crystal & symmetry & method & result \\
\hline
Ti2WC2N & P6_3/mmc & DFT (r2SCAN) & modulus of rigidity 198 GPa; Young's modulus (Y) 491 GPa \\
Mo3CrSi8 & P4/mmm & DFT (r2SCAN) & B0 216 GPa \\
Rb2PdAu2 & Cmce & r2SCAN+rVV10 & volume 27.5 Å³/atom \\
La2NdCuAl2O9 & P2/c & DFT (r2SCAN) & formation energy per atom -3.15 eV per atom \\
Al2TeO6 (11-20) surface & P-31m & DFT (r2SCAN) & specific surface energy 1.65 J/m2 \\
TlMn15S15Cl & R3m & hybrid DFT (HSE06) & maximum local magnetic moment 4.46 μ_B; volume magnetization μ0M 0.10 T; energy change from FM to the most stable non-FM ordering -59 meV per magnetic atom \\
Nd3NS3 (100) surface & Pnma & the study of adsorption in HSE06+D4 (starting from r2SCAN's structures) & HSE06-D4 adsorption energy of CO -0.44 eV \\
CoPt2Zn (221) surface & P4/mmm & DFT (r2SCAN) & specific surface energy 1.84 J/m2 \\